Calculated properties

Calculations on gaseous AlH(tBu) (name: (tert-butyl)hydridoaluminium) with binary-encounter-Bethe (BEB) theory on G0W0 levels//ωB97X-D3(BJ) (remark: not checked against measurements) yield a total electron-impact ionization cross section at 50 eV of 15.8 Å², a total electron-impact ionization cross section at 70 eV of 16.2 Å², a total electron-impact ionization cross section at 100 eV of 15.3 Å², a total electron-impact ionization cross section at 200 eV of 11.6 Å², a total electron-impact ionization cross section at 500 eV of 6.61 Å² and a total electron-impact ionization cross section at 1000 eV of 3.95 Å².
With binary-encounter-Bethe (BEB) theory on G0W0 levels//ωB97X-D3(BJ), we obtain for gaseous Zn(EtCp) (name: (ethylcyclopentadienyl)zinc) (remark: not checked against measurements) a total electron-impact ionization cross section at 50 eV of 19.8 Å², a total electron-impact ionization cross section at 70 eV of 20.8 Å², a total electron-impact ionization cross section at 100 eV of 20.3 Å², a total electron-impact ionization cross section at 200 eV of 16.5 Å², a total electron-impact ionization cross section at 500 eV of 10.0 Å² and a total electron-impact ionization cross section at 1000 eV of 6.21 Å².
Calculations on gaseous GaH(OtBu) (name: (tert-butoxo)hydridogallium) with binary-encounter-Bethe (BEB) theory on G0W0 levels//ωB97X-D3(BJ) (remark: not checked against measurements) yield a total electron-impact ionization cross section at 50 eV of 16.1 Å², a total electron-impact ionization cross section at 70 eV of 17.1 Å², a total electron-impact ionization cross section at 100 eV of 16.7 Å², a total electron-impact ionization cross section at 200 eV of 13.5 Å², a total electron-impact ionization cross section at 500 eV of 8.21 Å² and a total electron-impact ionization cross section at 1000 eV of 5.09 Å².
Calculations on gaseous Al(C5Me5)Me2 (name: dimethyl(pentamethylcyclopentadienyl)aluminium) with binary-encounter-Bethe (BEB) theory on G0W0 levels//ωB97X-D3(BJ) (remark: not checked against measurements) yield a total electron-impact ionization cross section at 50 eV of 35.5 Å², a total electron-impact ionization cross section at 70 eV of 37.0 Å², a total electron-impact ionization cross section at 100 eV of 35.4 Å², a total electron-impact ionization cross section at 200 eV of 27.5 Å², a total electron-impact ionization cross section at 500 eV of 15.8 Å² and a total electron-impact ionization cross section at 1000 eV of 9.52 Å².